rhombohedral BeTiO3 in R-3c, no. 167; r2SCAN+rVV10; E_form -3.10 eV/atom
Cs3SbF6 in R3, gap: G0W0; G0W0 from r2SCAN; calculated lowest direct QP bandgap (G0W0, before subtracting the exciton binding energy) 7.79 eV